DFT results

DFT (PBE) predicts that Al3Cu3MoW (Pmm2) (uniaxially strained by -1.6% along [100]) has a calculated energy band gap of 0.00 eV.

SCAN predicts that ZnHg2Cd2Se5 (Imm2) (remark: doubtful: it includes the strain energy of another functional's geometry) has a formation energy from the elements of -0.49 eV per atom.

MACE-MPA-0 (machine-learned potential) gives Hf2ZrPb3O9 (P-3m1) a volume per atom of 14.6 A^3/atom.

DFT (PBE) predicts that Al3GaIn2Sb6 (P3m1) has a formation energy from the elements of -0.13 eV per atom.

DFT (PBEsol) predicts that NiPtLaSi2 (I4mm) has a formation energy from the elements of -0.92 eV per atom.

DFT (PBEsol) predicts that VTiHfN3 (P3m1) has a volume per atom of 9.7 A^3/atom.

Experimentally, Te (P3121) has a bulk modulus of 23.02 GPa (hexagonal). DFT (r2SCAN) gives t-tellurium (remark: doubtful: it relaxed to a cell whose proportions differ from the given one's by over 8%) a bulk elastic modulus of 16 GPa.

DFT (PBE) predicts that W2NbCN2 (Pm) has an average DOS within approximately ±0.4 eV of the Fermi level of 0.382 states/eV per atom.

DFT (PBE) gives NbTaLi2O6 (C2) (uniaxially strained by +0.5% along [010]) a volume per atom of 12.6 A^3/atom.

When unstrained ZrO2 (phase not stated) is measured, the density is 6.1 g/cm³ (ceramic, approximate value). DFT (PBEsol) gives rutile-type zirconia (P42/mnm) (-0.75% equibiaxial strain in (001)) a lattice parameter a of 4.817 angstrom, a unit-cell parameter c of 3.259 angstrom, a mass density of 5.410 g/cm^3, an average nearest-neighbor distance of 2.084 angstrom, a distance from zirconium to the closest atom in its first coordination shell of 2.084 angstrom and a maximum first-shell bond length around zirconium of 2.099 angstrom.

r2SCAN+D3(BJ) predicts that SrCa2F6 (I4/mmm) (+2% biaxial strain in the (001) plane, other dimensions held) (remark: without LO-TO splitting) has a highest Γ-point phonon frequency of 398 cm^-1.

DFT (PBEsol) predicts that ordered Sn0.5Si0.5C (P3m1) has a bulk elastic modulus of 169 GPa.

PBE+D3(BJ) predicts that ordered MoS1.5Se0.5 (P3m1) has a volume per atom of 17.8 A^3/atom.

HSE06@PBE predicts that defect chalcopyrite cadmium gallium telluride (I-4) (+1% equibiaxial strain in (100)) has a calculated energy band gap of 1.74 eV.

DFT (PBEsol) predicts that TaCdSbO6 (F-43m) (remark: doubtful: the gap is so narrow that the bands may be crossed or inverted) has a calculated energy band gap of 0.13 eV.

DFT (PBE) gives a freestanding sheet of antimony telluride (both in-plane lattice constants changed by -2%) a conduction band minimum below the vacuum level of 4.01 eV.

DFT (PBE) gives Bi3Sn2Pd3Au7 (P3m1) (in the Au7In3Sn2Bi3 lattice) an average nearest-neighbor distance of 2.841 angstrom and a mean first-shell distance at the Pd site of 2.932 angstrom.

As measured, unstrained LaBi (NaCl type, Fm-3m) has a Debye temperature of 179 K (calorimetric, extrapolated to 0 K). DFT (PBE) gives NaCl-type lanthanum bismuthide (in the LaSb lattice) a Voigt-Reuss-Hill Poisson ratio ν_VRH of 0.289, a polycrystalline longitudinal elastic wave velocity vl of 3.434 km/s, a polycrystalline transverse sound velocity of 1.869 km/s and a ΘD (elastic) of 189.7 K.

DFT (PBE) gives Fe3SnGe (R3m) (-1.5% biaxial strain in the (0001) plane) an average DOS within approximately ±0.2 eV of the Fermi level of 0.579 states/eV per atom, a spin polarisation in the vicinity of the Fermi level of 11.77 %, a largest single-site spin moment (m_max) of 2.101 Bohr magnetons, a strain energy per atom of 6.750 meV/atom and a mean in-plane normal stress in the tension-positive convention of -4.886 GPa.

DFT-LDA gives cupric oxide (P42/mmc) an elastic stiffness constant C13 of 170.7 GPa, an elastic stiffness constant C33 of 425.9 GPa and an elastic stiffness constant C44 of 2.08 GPa.

DFT (PBEsol) gives AlScGa2O6 (P1) (+0.5% equibiaxial strain in (100)) a strain energy per atom of 0.365 meV/atom and a mean in-plane normal stress in the tension-positive convention of 1.036 GPa.

PET-MAD-S 1.6 (machine-learned potential) predicts that Hg2Cd4Se3Te3 (P3m1) has a volume per atom of 32.2 A^3/atom.

DFT (PBE) gives Al9Pt2Ca (P6/mmm) (+1% equibiaxial strain in (0001)) a lattice parameter a of 8.294 angstrom, a unit-cell parameter c of 3.896 angstrom, a mass density of 4.816 g/cm^3, an average nearest-neighbor distance of 2.647 angstrom, a distance from calcium to the closest atom in its first coordination shell of 3.487 angstrom and a maximum first-shell bond length around calcium of 3.487 angstrom.

DFT (PBEsol) predicts that Sn2NiPd (Pmc21) (uniaxially strained by -1.5% along [010]) has a lattice parameter a of 3.858 angstrom, a lattice constant b of 6.126 angstrom, a unit-cell parameter c of 5.966 angstrom, a mass density of 9.482 g/cm^3, an average nearest-neighbor distance of 2.576 angstrom and a distance from tin to the closest atom in its first coordination shell of 2.550 angstrom.

DFT (PBEsol) gives SnPbSeTe (R3m) a mass density of 7.439 g/cm^3, an average nearest-neighbor distance of 3.047 angstrom, a lattice parameter a of 4.382 angstrom, a unit-cell parameter c of 21.45 angstrom and an average of the 6 shortest interatomic distances from the Pb site of 3.134 angstrom.

rVV10 predicts that InB2N2P (Cm) has a mass density of 3.656 g/cm^3, an average nearest-neighbor distance of 1.650 angstrom, a lattice parameter a of 5.487 angstrom, a lattice constant b of 7.154 angstrom, a unit-cell parameter c of 5.110 angstrom and a β angle of the conventional unit cell of 117.8 deg.

DFT (r2SCAN) predicts that ZrHfLaNaO6 (F-43m) (remark: doubtful) has a hole eff. mass (directional harmonic avg.) of 1.460 m₀.

DFT-LDA predicts that Pt4GeSi3 (Pm) has a formation energy from the elements of -0.64 eV per atom.

LDA+U predicts that spinel cadmium chromium sulfide (Fd-3m) (nonmagnetic calculation) (remark: doubtful: it includes the strain energy of another functional's geometry) has a ΔE vs. ferromagnetic start of 2298 meV per Cr atom.

DFT (PBE) gives HgPb3S4 (R-3m) (remark: doubtful) an electron band mass of 0.27 m₀.

DFT (r2SCAN) gives CSiO4 (P-3m1) a calculated Eg (direct) of 2.383 eV.

r2SCAN+rVV10 gives MgPbSSe (R3m) (pressurized to 4 GPa) a calculated energy band gap of 1.86 eV.